Computed values

| Crystal | Space group | Functional | Onset of direct absorption at 1 per μm [eV] | Theoretical onset above band gap [eV] | Onset of direct absorption at 10 per μm [eV] | Direct absorption at 589 nm [per μm] | Efficiency of an ideal solar cell 0.5 μm thick by direct absorption [%] |
|---|---|---|---|---|---|---|---|
| orthorhombic CdInBr3 | Pnma, orthorhombic | r2SCAN+rVV10 shifted to the HSE06 gap | 3.12 | 0.45 | 3.73 | 0.00 | 3.5 |